{"compound": "Ni at a Ru site of the metastable coincidence interface joining the (110) face of RuAl to the O-terminated (0001) face of α-quartz SiO2", "system": "on the highest-compression Ru site, 1 solute per 1.26 nm², 10:6 surface-cell ratio, 0° in-plane rotation, SiO2 under 1.1% and -1% strain", "method": "r2SCAN", "remark": "not checked against measurements; an idealized interface, with no sites tried inside the SiO2; the partner has distorted; the clean interface may be only metastable; the host has moments that may be an artifact; the interface was relaxed in a higher electronic state", "energy of the segregated solute minus that of the solute on a substitutional site in bulk RuAl [eV]": 0.45}